First-principles data

monoclinic ZrO₂, Os_Zr center, charge -3, spin 1/2, about C1 symmetry, nucleus: Zr with 7 O at 2.10 to 2.25 Å, 2.9 Å from the atom with the most spin by DFT-HSE06 (remark: hardly checked against measurements for such a metal; this charge is never the stable one; the isotropic part is numerically unsure by about 3 MHz; the isotropic part lacks core polarization) → principal ⁹¹Zr hyperfine value (smallest in size) -1.04 MHz, principal ⁹¹Zr hyperfine value (middle in size) -4.46 MHz, principal ⁹¹Zr hyperfine value (largest in size) -5.48 MHz